DFT results

According to r2SCAN+rVV10, Al4RhCoIr (#38) has a DOS within ~0.2 eV of E_F of 0.379 states/eV per atom.

At the rVV10 level, CrMo5 (#12) shows a DOS within ~0.2 eV of E_F of 0.653 states/eV per atom.

At the PBEsol level, Fe2SrSe6 (#162) (at 1.5 GPa) (remark: doubtful: the cells may differ in a second way, such as a distortion that only some of them made, so their differences needn't come from the stated change) shows a DOS within ~0.2 eV of E_F of 0.629 states/eV per atom, a spin polarisation in the vicinity of the Fermi level of -45.02 % and a largest atomic spin magnetic moment of 0.868 Bohr magnetons.

At the r2SCAN+rVV10 level, SnTe3 (#11) (on the lattice of FeTe3) shows a DOS within ~0.2 eV of E_F of 0.454 states/eV per atom.

At the LDA level, ordered Zr0.25Ti0.75Si0.75Ge0.25 (#6) (+1.8% shear strain between [100] and [010]) shows a DOS within ~0.2 eV of E_F of 0.394 states/eV per atom.

At the r²SCAN level, Sn2Te3 (#166) (+2.4% biaxial strain in the (0001) plane) shows a DOS within ~0.2 eV of E_F of 0.483 states/eV per atom.

According to r²SCAN, Bi5Ta3In (#191) (-3% biaxial strain in the (10-10) plane, other dimensions held) has a DOS within ~0.2 eV of E_F of 0.487 states/eV per atom, a strain-induced change in total energy of 19.10 meV per atom and an average in-plane normal stress (+ tensile, − compressive) of -3.844 GPa.

According to LDA, AlCuTi2 (#47) (at 16 GPa) has a DOS within ~0.2 eV of E_F of 0.810 states/eV per atom.

At the rev-vdW-DF2 level, MoPt2Se6 (C2/m) shows a DOS within ~0.2 eV of E_F of 0.390 states/eV per atom, a spin polarisation in the vicinity of the Fermi level of 41.79 % and a largest atomic spin magnetic moment of 1.335 Bohr magnetons.

At the LDA level, Au3Ca4Sb (#139) shows a DOS within ~0.2 eV of E_F of 0.442 states/eV per atom.

At the r²SCAN level, In2B2As3Sb (Fmm2) shows a DOS within ~0.2 eV of E_F of 0.040 states/eV per atom.

At the optB88-vdW level, Ni6PdMn (#187) shows a DOS within ~0.2 eV of E_F of 1.386 states/eV per atom, a spin polarisation in the vicinity of the Fermi level of -65.94 % and a largest atomic spin magnetic moment of 3.298 Bohr magnetons.